First-principles data

hexagonal GaN, (B_Ga–Zn_Ga) defect complex, charge state -1, C1 symmetry by HSE06 at r²SCAN's lattice → minimum B-N bond distance at the defect site 1.603 angstrom